[LAK on r2SCAN geometries] amorphous Ga-Zn-O with Ga:Zn = 2:1, Ga atom (bonded to 4 O; 3.53 Å from the defect) at interstitial H (charge +1; as a hydroxyl; nearest metals Ga at 2.3 Å, Zn at 2.4 Å, Ga at 2.5 Å, Ga at 2.5 Å and Zn at 2.6 Å) (remark: such values missed their lab check; a learned potential made the glass): quadrupole interaction constant C_Q of the ⁷¹Ga nucleus = 12.0 MHz
[DFT-r2SCAN] amorphous Ga-Zn-O with Ga:Zn = 5:1, Ga atom (with a share of the trapped electrons; neighbours O at 1.88, 1.90 and 1.97 Å; nearest metal Ga at 2.49 Å; 1.21 Å from the defect) at an O vacancy (charge 0; the missing O was bonded to 3 Ga; nearest metals Ga at 1.2 Å, Ga at 1.7 Å, Ga at 2.6 Å, Ga at 3.1 Å and Ga at 3.1 Å) (remark: such values missed their lab check; a learned potential made the glass; includes a lasting rearrangement of the glass): quadrupole interaction constant C_Q of the ⁷¹Ga nucleus = 26.4 MHz, quadrupole asymmetry parameter η = 0.71
[DFT-r2SCAN] amorphous In-Ga-Zn oxide (In:Ga:Zn = 2:3:1), Ga atom (bonded to 5 O and 1 H; to 6 O without the defect; 2.16 Å from the defect) at an O vacancy holding one H (charge +1; as H on metal; the missing O was bonded to 2 In and 2 Ga; nearest metals Ga at 1.9 Å, Ga at 2.2 Å, In at 2.4 Å, In at 2.4 Å and Zn at 3.5 Å) (remark: such values missed their lab check; a learned potential made the glass): quadrupole interaction constant C_Q of the ⁷¹Ga nucleus = 16.6 MHz, quadrupole asymmetry parameter η = 0.70
[DFT-r2SCAN] amorphous Ga-Zn-O with Ga:Zn = 1:2, Ga atom (bonded to 4 O; 3.46 Å from the defect) at an O vacancy (charge 0; the missing O was bonded to 1 Ga and 2 Zn; nearest metals Ga at 1.5 Å, Zn at 1.5 Å, Zn at 1.9 Å, Ga at 3.0 Å and Zn at 3.3 Å) (remark: such values missed their lab check; a learned potential made the glass): quadrupole interaction constant C_Q of the ⁷¹Ga nucleus = -7.2 MHz, quadrupole asymmetry parameter η = 0.72
[DFT-r2SCAN] amorphous Ga-Zn-O with Ga:Zn = 1:1, Ga atom (with a share of the trapped electrons; neighbours O at 1.87, 1.90 and 1.99 Å; nearest metal Ga at 2.46 Å; 4.18 Å from the defect) at interstitial H (charge -1; as a hydroxyl; nearest metals Zn at 2.4 Å, Zn at 2.5 Å, Ga at 2.6 Å, Ga at 2.8 Å and Zn at 3.0 Å) (remark: such values missed their lab check; a learned potential made the glass; metals trap two of the electrons; includes a lasting rearrangement of the glass): quadrupole interaction constant C_Q of the ⁷¹Ga nucleus = 20.8 MHz, quadrupole asymmetry parameter η = 0.49
[HSE06 on r2SCAN geometries] amorphous Ga2O3, Ga atom (bonded to 4 O; 3.69 Å from the defect) at an O vacancy with one H 2.5 Å away (charge -1; as H on metal; the missing O was bonded to 3 Ga; the metals nearest to the vacant site are Ga at 1.1 Å, Ga at 1.6 Å, Ga at 2.5 Å, Ga at 3.1 Å and Ga at 3.4 Å) (remark: such values missed their lab check; a learned potential made the glass; metals trap two of the electrons): quadrupole interaction constant C_Q of the ⁷¹Ga nucleus = 33.0 MHz
[LAK on r2SCAN geometries] amorphous In-Ga-O with In:Ga = 1:5, Ga atom (bonded to 5 O at 1.84 to 2.10 Å), non-defective cell, melt-quench realization 6 (remark: such values missed their lab check; a learned potential made the glass): quadrupole interaction constant C_Q of the ⁷¹Ga nucleus = -14.5 MHz
[r2SCAN with semicore states] amorphous In-Ga-Zn oxide (In:Ga:Zn = 1:3:2), Ga atom (bonded to 4 O at 1.82 to 2.00 Å), defect-free, quenched sample 6 (remark: such values missed their lab check; a learned potential made the glass): quadrupole interaction constant C_Q of the ⁷¹Ga nucleus = 28.5 MHz